PBEsol gives substitutional Pb on the Ga site (site 2 of 3) in ordered Ga₁.₅Al₀.₅S₃ in R3 (substitution level 1/9) a calculated E_LUMO − E_HOMO of 0.000 eV.